{"formula": "Ag(111) with a terrace F coverage of 3.5 nm⁻²", "case": "etch step *AgF + *F → AgF2(g) (the Ag is an adatom, and takes F from the terrace), lateral cell area of 1.15 nm²", "xc": "r2SCAN+rVV10", "remark": "not checked against measurements; a lower path may exist", "activation barrier [eV]": 0.11, "reverse barrier (from the adsorbed products) [eV]": 0.21}